Computed values

Compound, Case, Functional, Remark, Result
the reaction Al(acac)(CH3)2* → Al(CH3)2* + acac* on Mo(321), acac: acetylacetonate, harmonic transition-state theory on RPBE//rev-vdW-DF2, -, "log10 of the forward rate coefficient in s⁻¹ at 200 °C 12.8; log10 of the forward rate coefficient in s⁻¹ at 300 °C 12.8; log10 of the forward rate coefficient in s⁻¹ at 400 °C 12.8; 300 °C reverse rate constant per site at unit coverages, log10(k/s⁻¹) 11.6; log₁₀ of the surface reaction probability per collision from the gas phase at 300 °C 0.0"
reaction Rh(hfac)(CO)2* + H* → Rh(CO)2* + Hhfac* on Rh(100), "Hhfac: hexafluoroacetylacetone (enol), hfac: hexafluoroacetylacetonate", harmonic transition-state theory on optB88-vdW//rev-vdW-DF2, the same calculation in rev-vdW-DF2 missed its lab check on barriers, "log10 of the forward rate constant in s⁻¹ at 200 °C, per site at unit coverages -1.8; log10 of the forward rate constant in s⁻¹ at 300 °C, per site at unit coverages 0.9; log10 of the forward rate constant in s⁻¹ at 400 °C, per site at unit coverages 2.9; 300 °C reverse rate constant per site at unit coverages, log10(k/s⁻¹) 2.7"